Computed values

HSE gives MoBr2Cl2 (space group C2/m) (remark: doubtful: it includes the strain energy of another functional's geometry) an energy relative to the composition-weighted average of MoBr₄ and MoCl₄ in their C2/m forms of -7.945 meV atom⁻¹.